Computed values

According to the study of doping limits (r²SCAN+rVV10, against HSE06's band edges), BaAu2S2 (I41/amd) has an n-type doping limit below the conduction band minimum of 0.528 eV and a p-type Fermi level limit above Ev of 0.22 eV.
According to the study of doping limits (r²SCAN, against HSE06's band edges), ZnIn2SnP4 (I-42m) has an n-type doping limit below the conduction band minimum of 0.193 eV and a p-type Fermi level limit above Ev of 0.38 eV.
At the the study of doping limits (r²SCAN+rVV10, against HSE06's band edges) level, Bi2Ge2Se5 (P-3m1) shows an n-type doping limit below the conduction band minimum of 0.48 eV and a p-type Fermi level limit above Ev of 0.39 eV.
According to the study of doping limits (r²SCAN, against HSE06's band edges), PbFCl-type OSZr has an n-type doping limit below the conduction band minimum of -0.99 eV and a p-type Fermi level limit above Ev of 0.27 eV.
According to the study of doping limits (r²SCAN, against HSE06's band edges), indium gallium iridium oxide (In12Ga4Ir2O15) (No. 34) has an n-type doping limit below the conduction band minimum of 0.27 eV and a p-type Fermi level limit above Ev of 0.87 eV.
At the the study of doping limits (r²SCAN, against HSE06's band edges) level, wurtzite ZnS (P63mc) shows an n-type doping limit below the conduction band minimum of 0.20 eV, a p-type Fermi level limit above Ev of -0.45 eV and a larger of the n-type and p-type doping limits of 0.20 eV.
According to the study of doping limits (r²SCAN, against HSE06's band edges), silver cadmium aluminum telluride (AgCd2AlTe4) (No. 121) has an n-type doping limit below the conduction band minimum of 0.482 eV and a p-type Fermi level limit above Ev of 0.34 eV.
At the the study of doping limits (r²SCAN+rVV10, against HSE06's band edges) level, samarium bismuth sulfide (SmBiS3) (No. 62) shows an n-type doping limit below the conduction band minimum of 0.42 eV, a p-type Fermi level limit above Ev of 0.28 eV and a larger of the n-type and p-type doping limits of 0.42 eV.
According to the study of doping limits (r²SCAN, against HSE06's band edges), pyrochlore Cd2O7Ta2 has an n-type doping limit below the conduction band minimum of -0.19 eV and a p-type Fermi level limit above Ev of 1.64 eV.
According to the study of doping limits (r²SCAN, against HSE06's band edges), indium tin sulfide (In10SnS14) (No. 6) has an n-type doping limit below the conduction band minimum of 0.70 eV and a p-type Fermi level limit above Ev of 1.09 eV.
According to the study of doping limits (r²SCAN, against HSE06's band edges), Cd2ZnTe2Se (Cmc21) has an n-type doping limit below the conduction band minimum of -0.34 eV, a p-type Fermi level limit above Ev of -0.34 eV and a larger of the n-type and p-type doping limits of -0.34 eV.
At the the study of doping limits (r²SCAN, against HSE06's band edges) level, BaCuFTe (No. 129) shows an n-type doping limit below the conduction band minimum of 1.42 eV, a p-type Fermi level limit above Ev of -0.77 eV and a lower of the n-type and p-type doping limits of -0.77 eV.
According to the study of doping limits (r²SCAN, against HSE06's band edges), magnesium zinc telluride (MgZn3Te4) (No. 121) has an n-type doping limit below the conduction band minimum of 0.33 eV and a p-type Fermi level limit above Ev of -0.27 eV.
According to the study of doping limits (r²SCAN, against HSE06's band edges), Cu2GeSSe2 (No. 36) has an n-type doping limit below the conduction band minimum of 0.20 eV and a p-type Fermi level limit above Ev of -0.29 eV.
At the the study of doping limits (r²SCAN, against HSE06's band edges) level, GaGe2LaO7 (No. 14) shows an n-type doping limit below the conduction band minimum of 0.92 eV and a p-type Fermi level limit above Ev of 2.04 eV.
At the the study of doping limits (r²SCAN+rVV10, against HSE06's band edges) level, orthorhombic AgInS2 shows an n-type doping limit below the conduction band minimum of -0.04 eV and a p-type Fermi level limit above Ev of 0.17 eV.